| Crystal | Space group | Theory | Result |
|---|---|---|---|
| Cs2Hg3I8 | Cm | r2SCAN with spin–orbit coupling | r2SCAN+SOC band gap 1.80 eV |
| Bi2 In1 Sr2 | No. 36 | r2SCAN+rVV10 | occupied Bi 6p band center relative to the Fermi level -2.66 eV |
| Na2Li2OsO6 | P-31m | r2SCAN | Li quadrupolar coupling constant C_Q (absolute value) 0.036 MHz; highest nuclear quadrupole resonance frequency of lithium 0.018 MHz; principal EFG component V_zz at the O site 2.50 ×10²¹ V/m²; electric field gradient asymmetry η at the oxygen nucleus 0.38; O quadrupolar coupling constant C_Q (absolute value) 1.55 MHz; highest nuclear quadrupole resonance frequency of oxygen 0.452 MHz |
| C1 Hf2 Te1 | No. 194 | r2SCAN | n(Hf 5d) per atom summed over filled states 3.0; n(C 2p) per atom summed over filled states 3.4; occupied C 2p band center relative to the Fermi level -3.91 eV; n(Te 5s) per atom summed over filled states 1.6; occupied Te 5s band center relative to the Fermi level -12.83 eV; n(Te 5p) per atom summed over filled states 4.4 |
| full-Heusler Na₂TlSb | - | r2SCAN+rVV10 | energy above the convex hull 10 meV per atom; cohesive energy 2.26 eV per atom; ρ_calc 5.89 g/cc; heat of formation with spin-orbit effects included -0.396 eV per atom |
| Cs2 Pa1 S4 Tl1 | No. 10 | r2SCAN+rVV10 | E(VB) − E(VB−1) 0.76 eV |
| Br6 H8 P2 V1 | No. 87 | r2SCAN+rVV10 | mean Bader atomic volume of vanadium 9.4 Å3; mean Bader atomic volume of phosphorus 8.5 Å3; mean Bader atomic volume of hydrogen 8.1 Å3; mean Bader atomic volume of bromine 34.2 Å3 |
| CuPuBr5 | C2/c | r2SCAN+rVV10 | average volume per atom 33 Å³ per atom |
| Y2Ir7B3 | P6/mmm | r2SCAN | ΔE_f -0.7 eV per atom |
| C₂H₂BNF₄ | No. 4 | r2SCAN+rVV10 | ΔE_f -1.4 eV per atom |
| Co2 Hf1 Mg1 | No. 123 | r2SCAN | principal EFG component V_zz at the Mg site -0.54 ×10²¹ V/m²; electric field gradient asymmetry η at the magnesium nucleus 0.42; Mg quadrupolar coupling constant C_Q (absolute value) 2.58 MHz; highest nuclear quadrupole resonance frequency of magnesium 0.751 MHz; principal EFG component V_zz at the Hf site 9.32 ×10²¹ V/m²; electric field gradient asymmetry η at the hafnium nucleus 0.78 |
| Y5Ir2In4 | Pbam | r2SCAN | ΔE_f -0.8 eV per atom |
| C₈H₈O₃S | No. 14 | r2SCAN+rVV10 | principal EFG component V_zz at the S site -1.92 ×10²¹ V/m²; electric field gradient asymmetry η at the sulfur nucleus 0.17; S quadrupolar coupling constant C_Q (absolute value) 3.23 MHz; highest nuclear quadrupole resonance frequency of sulfur 1.62 MHz |
| Ge2 In3 Pd1 Sr3 | No. 189 | r2SCAN | average net Bader charge per Sr atom 1.33 e; average net Bader charge per Pd atom -1.09 e; average net Bader charge per In atom -0.07 e; average net Bader charge per Ge atom -1.34 e |
| LaMgCoAl2 | P4/mmm | r2SCAN | bare plasma frequency ω_pl 2.23 eV; RMS Fermi velocity 4.62 ×10⁵ m/s; ρ·λ 47.7 ×10⁻¹⁶ Ω m²; smallest principal plasma frequency 1.64 eV; Drude plasma energy (maximum over directions) 2.47 eV; product of bulk resistivity and mean free path (ρ_0λ) along the optimal axis 37.4 ×10⁻¹⁶ Ω m² |
| Sr3ZnTa2O9 | P-3m1 | HSE06 | computed energy gap 5.0 eV |
| CsCdPdBr6 | C2 | r2SCAN+rVV10 shifted to the HSE06 gap | refractive index at 589 nm at 3° to the c axis 2.18; index of refraction at 589 nm approximately perpendicular to the bc-plane 2.24; n (E ∥ b, λ = 589 nm) 2.29 |
| Ga1 H6 Li2 Tc1 | No. 8 | r2SCAN with spin–orbit coupling | SOC-induced valence-band spin splitting 10 meV; spin-splitting coefficient α_VB 0.06 eV Å; spin splitting of the conduction band 10 meV; spin-splitting parameter α of the conduction band 0.11 eV Å |
| ordered La₃SbTe₀.₅Se₁.₅ | No. 12 | r2SCAN+rVV10 | occupied Se 4p band center relative to the Fermi level -4.41 eV |
| Ba6 Br3 N1 P2 | No. 12 | r2SCAN+rVV10 | m_h at 4° to [100] 6.7 m₀; hole effective mass along b 8.9 m₀; m* of holes at 4° from the normal to (001) 21 m₀ |
| Al1 Mg2 Pt2 | No. 71 | r2SCAN | principal EFG component V_zz at the Mg site -1.10 ×10²¹ V/m²; electric field gradient asymmetry η at the magnesium nucleus 0.35; Mg quadrupolar coupling constant C_Q (absolute value) 5.30 MHz; highest nuclear quadrupole resonance frequency of magnesium 1.55 MHz; principal EFG component V_zz at the Al site 6.14 ×10²¹ V/m²; electric field gradient asymmetry η at the aluminum nucleus 0.50 |
| La2 Rh1 Zn16 | No. 160 | r2SCAN | mean Bader atomic volume of lanthanum 22.2 Å3; mean Bader atomic volume of rhodium 18.7 Å3; mean Bader atomic volume of zinc 15.3 Å3 |
| LaRh5Si2 | Immm | r2SCAN | perceptual lightness L* 80; a* value 0.00; CIELAB b* 2; CIELAB chroma 2 |
| Ti3SnCN | P-3m1 | r2SCAN | Ti 3d projected DOS at the Fermi level (states/eV per Ti atom) 0.76; Sn 5s projected DOS at the Fermi level (states/eV per Sn atom) 0.020; Sn 5p projected DOS at the Fermi level (states/eV per Sn atom) 0.16; C 2p projected DOS at the Fermi level (states/eV per C atom) 0.037; N 2p projected DOS at the Fermi level (states/eV per N atom) 0.17 |